{"formula": "Mg2MnNb2O8", "sg": "C2/c", "xc": "r²SCAN+U", "largest atomic moment [μB]": 4.20, "magnetisation [T]": 0.00, "lead of parallel spins over the best other order [meV per magnetic atom]": -2}
{"formula": "cubic Sc₂RhGa", "sg": "Fm-3m, #225", "xc": "r²SCAN+rVV10", "magnetic moment [μB/atom]": 0.00}
{"formula": "Sc16MgCo24Ir7", "sg": "C2/m", "xc": "DFT (r2SCAN)", "remark": "the magnetic order is undecided", "magnetic moment [μB/atom]": 0.00}
{"formula": "monoclinic Ta₁₈AlGe₁₁", "sg": "C2, #5", "case": "(023) face", "xc": "DFT (r2SCAN)", "surface energy [J/m2]": 1.84}
{"formula": "cubic ZnAl₃", "sg": "Pm-3m, #221", "case": "(210) face", "xc": "DFT (r2SCAN)", "work function [eV]": 4.28}
{"formula": "orthorhombic NbRuB", "sg": "Pmma, #51", "xc": "r²SCAN+rVV10", "formation energy [eV/atom]": -0.63}
{"formula": "MoPt3Si4", "sg": "Pnma", "xc": "DFT (r2SCAN)", "density [g/cm³]": 11.14, "energy above competing phases [meV/atom]": -2, "cohesive energy [eV/atom]": 5.83, "states at Fermi level [per eV per atom]": 0.20}
{"formula": "tetragonal YNi₄In₆", "sg": "I-42m, #121", "case": "(110) face", "xc": "the study of adsorption in HSE06+D4 (starting from r²SCAN's structures)", "adsorption energy of H by HSE06+D4 [eV]": -0.88, "adsorption energy of CO by HSE06+D4 [eV]": -2.45, "adsorption energy of H less that of CO by HSE06+D4 [eV]": 1.57}
{"formula": "monoclinic Nb₂Se", "sg": "C2/m, #12", "xc": "r²SCAN+rVV10", "density [g/cm³]": 7.90, "energy above competing phases [meV/atom]": -18, "cohesive energy [eV/atom]": 6.05, "states at Fermi level [per eV per atom]": 0.51}
{"formula": "La3Pd3Al", "sg": "Cmcm", "xc": "DFT (r2SCAN)", "volume [Å³/atom]": 24.1}
{"formula": "tetragonal ordered Sn₀.₂₅Ge₀.₅Si₀.₂₅", "sg": "I-42d, #122", "case": "(116) face", "xc": "DFT (PBEsol)", "surface energy [J/m2]": 0.92}
{"formula": "rhombohedral Zr₂CO", "sg": "R-3m, #166", "xc": "DFT (r2SCAN)", "density [g/cm³]": 6.90, "cohesive energy [eV/atom]": 7.43, "states at Fermi level [per eV per atom]": 0.26}